| Crystal | Space group | System | Functional | N(E) within ~0.4 eV of EF [states/eV per atom] |
|---|---|---|---|---|
| tetragonal Y5SnTe4 | I4/m | - | DFT (PBEsol) | 0.459 |
| trigonal VNbCSn | P-3m1 | molybdenum substituting for vanadium, 1-in-8 replacement | vdW-DF2 | 0.655 |